- C on O's site with added F near the interface of amorphous SiO2 on amorphous InGaZnO4 (model 2), 1.9 Å into the amorphous InGaZnO4 from interface 1: TASK (remark: one site in one model; the glass itself may hold the carrier; includes a wider rearrangement of the stack; an unsure charge correction; its depth differs with its charge; the same calculation in HSE06 missed its lab check) (+5/+1) charge transition level above the VBM of amorphous InGaZnO$_{4}$ 2.37 eV